DFT results

Crystal & Symmetry & Case & Method & Remark & Result & measured \\
\hline
K₃NaW₂O₆ & P-3 & - & PBEsol & - & mh* (harmonic average over directions) 2.439 m_0 & - \\
NaScTi₂O₆ & P4/mmm & - & PBE & - & mh* (harmonic average over directions) 1.166 m_0 & - \\
MgGeAs2 & I-42d & - & r2SCAN+D3(BJ) & - & mh* (harmonic average over directions) 0.199 m_0; Hill-averaged shear modulus GH 29.57 GPa; Hill-averaged Young's modulus 76.70 GPa; stiffness matrix element C11 95.72 GPa; stiffness matrix element C12 46.92 GPa & - \\
Na₃Li₃Cl₄I₂ & P2/m & -1.5% biaxial strain in the (100) plane & PBEsol & - & mh* (harmonic average over directions) 0.606 m_0; elastic strain energy 1.958 meV atom⁻¹; mean in-plane stress (negative in compression) -0.772 GPa & - \\
YSc₂Al₂N₅ & R-3m & - & PBE & - & mh* (harmonic average over directions) 0.437 m_0 & - \\
CdZnAl₄O₈ & F-43m & +4.5% uniaxial strain along [110] & PBE & doubtful & mh* (harmonic average over directions) 0.885 m_0 & - \\
SnGe₃Si₂N₈ & Pm & +4.5% shear strain between [010] and [001] & PBE & - & mh* (harmonic average over directions) 1.456 m_0; elastic strain energy 4.342 meV atom⁻¹; shear stress τ 2.384 GPa & - \\
Sr₃VMnO₈ & R3m & +2% biaxial strain in the (0001) plane & LDA+U & - & mh* (harmonic average over directions) 3.415 m_0; maximum spin magnetic moment on a single atom 1.894 μ_B & - \\
Ga₆PAs₅ & P3m1 & on the lattice of Al6PAs5 & r2SCAN & - & mh* (harmonic average over directions) 0.134 m_0 & - \\
Sc2Se3 & Pnma & -1% biaxial strain in the (100) plane & r2SCAN & - & mh* (harmonic average over directions) 0.564 m_0; elastic strain energy 1.975 meV atom⁻¹; mean in-plane stress (negative in compression) -1.401 GPa & - \\
Cs₃ScBr₆ & Fm-3m & - & MS2 & doubtful & mh* (harmonic average over directions) 2.700 m_0 & - \\
ScHf₂TaO₈ & I-4 & - & PBE & - & mh* (harmonic average over directions) 1.742 m_0 & - \\
Sn₂SbPCl₂ & - & ultrathin sheet & r2SCAN+SOC & - & mh* (harmonic average over directions) 0.160 m_0 & - \\
NaAg3I4 & P-43m & +1.5% biaxial strain in the (001) plane & PBEsol & - & mh* (harmonic average over directions) 0.536 m_0; elastic strain energy 0.617 meV atom⁻¹; mean in-plane stress (negative in compression) 0.192 GPa & - \\
Ga₃PAs₂ & Cm & +2.4% uniaxial strain along [001], other dimensions held & PBE & - & mh* (harmonic average over directions) 0.081 m_0; elastic strain energy 4.389 meV atom⁻¹; tension-positive uniaxial stress 2.695 GPa & - \\
Pb2CdS3 & P-3m1 & - & PBE & - & mh* (harmonic average over directions) 0.489 m_0; Hill-averaged shear modulus GH 22.34 GPa; Hill-averaged Young's modulus 59.46 GPa; stiffness matrix element C11 85.35 GPa; stiffness matrix element C12 46.90 GPa & - \\
h-boron nitride & P6₃/mmc & +2% biaxial strain in the (0001) plane, other dimensions held & rev-vdW-DF2 & doubtful & mh* (harmonic average over directions) 0.970 m_0 & - \\
Sc₂In₂AlN₅ & C2/m & +1.5% uniaxial strain along [010] & PBEsol & - & mh* (harmonic average over directions) 0.708 m_0; elastic strain energy 2.417 meV atom⁻¹; tension-positive uniaxial stress 4.710 GPa & - \\
KNa7B4O10 & P1 & - & PBE+D3 & doubtful & mh* (harmonic average over directions) 5.628 m_0 & - \\
Hf₂GeSiO₈ & Cmm2 & +3.6% shear strain between [001] and [100] & r2SCAN & - & mh* (harmonic average over directions) 2.036 m_0; elastic strain energy 5.418 meV atom⁻¹; shear stress τ 4.619 GPa & - \\
anhydrite (calcium sulfate) & - & - & revPBE & doubtful & mh* (harmonic average over directions) 3.707 m_0 & - \\
SnZnO2 & P21/m & - & r2SCAN+rVV10 & - & mh* (harmonic average over directions) 1.334 m_0 & - \\
K5NaTe3 & P-62m & - & r2SCAN & doubtful & mh* (harmonic average over directions) 1.137 m_0 & - \\
HfZr₂O₆ & I4/mmm & - & PBE & doubtful & mh* (harmonic average over directions) 0.714 m_0 & - \\
chalcopyrite MgSiP2 & I-42d & - & RPBE & - & mh* (harmonic average over directions) 0.354 m_0 & - \\
Cd₂ZnSeTe₂ & P3m1 & - & MS2 & - & mh* (harmonic average over directions) 0.229 m_0 & - \\
hexagonal zinc selenide & - & - & PBE & - & mh* (harmonic average over directions) 0.263 m_0 & ZnSe (F-43m): hole mass 0.6 m_e (density-of-states) \\
Sc₃AlO₆ & R3 & - & PBEsol & doubtful & mh* (harmonic average over directions) 1.276 m_0 & - \\
SnMgSSe & Pmm2 & on the lattice of PbMgSSe & PBE & - & mh* (harmonic average over directions) 0.528 m_0 & - \\
Ca₃BN₂Br₃ & R32 & +2% biaxial strain in the (0001) plane & r2SCAN & - & mh* (harmonic average over directions) 3.459 m_0; elastic strain energy 2.867 meV atom⁻¹; mean in-plane stress (negative in compression) 0.978 GPa & - \\
Si₇Ge & P-43m & - & PBE & - & mh* (harmonic average over directions) 0.203 m_0 & - \\
K₄ZrCO₆ & C2 & on the lattice of K4TiCO6 & PBEsol & - & mh* (harmonic average over directions) 3.213 m_0 & - \\